| Formula | Case | Method | Saddle-point distance R(H···N) of the bond formed in the reaction [angstrom] | Saddle-point distance R(Ta···N) of the bond formed in the reaction [angstrom] | TS bond length of the scissile N-H bond [angstrom] | TS bond length of the scissile Ta-N bond [angstrom] | Lower bound on the magnitude of the TS imaginary frequency [cm-1] |
|---|---|---|---|---|---|---|---|
| β-Si3N4(0001) slab with 6.0 NH2 and 6.0 NH surface sites per nm² | reaction N-Ta(NMe2)4* + N2H4 → N-Ta(NMe2)3(NHNH2)* + HNMe2 (co-reactant's ligand exchange; following N-H* + Ta(NMe2)5 → N-Ta(NMe2)4* + HNMe2; the grafted Ta is bonded to one NH of the surface), slab area 1.50 nm² per cell | r2SCAN+rVV10 | 1.30 | 2.30 | 1.29 | 2.30 | 1186 |